Calculated properties

MACE-MPA-0 (machine-learned potential) predicts that Ge incorporated on the As sublattice (Ge_As) (site 2 of 5) in Al₆As₅Sb (space group P3m1, no. 156) (1-in-20 replacement) has a substitution energy E_sub of 1.43 eV.

MACE-MPA-0 (machine-learned potential) gives Cd substituting for Na in NaSn5 (space group P-421m) (1 in 4) a substitution energy E_sub of 0.77 eV.